DFT results

Formula & Space group & Theory & Result \\
\hline
CaNiSi & Pnma & DFT-r2SCAN & B$_{0}$ 87 GPa \\
Cs$_{2}$NaGdH$_{4}$F$_{2}$ & I4/mmm & r2SCAN+rVV10 & cell volume per atom 19 Å³/atom \\
VP$_{2}$O$_{7}$ & P$\bar{1}$ & r2SCAN+U & E$_{f}$ -2.5 eV/atom \\
CsTa26Nb4S4 & Fmmm & DFT-r2SCAN & E$_{f}$ -0.2 eV/atom \\